Calculated properties

We ran r2SCAN meta-GGA on TiTa2CN2 [P3m1] (on the lattice of TiW2CN2) and found that its average nearest-neighbor distance is 2.164 Å and its mean Ta-site bond distance (CN = 6) is 2.190 Å.
We ran DFT (PBEsol) on HfTaInAl [P4mm] and found that its bulk modulus is 132 GPa.